When a sheet of Cr2I2ClBr3 is calculated with HSE (remark: doubtful: it includes the strain energy of another functional's geometry), the mixing enthalpy ΔH_mix with respect to Cr2Cl3Br3 and Cr2I3Br3 in the same 2D structure is 0.864 meV/atom.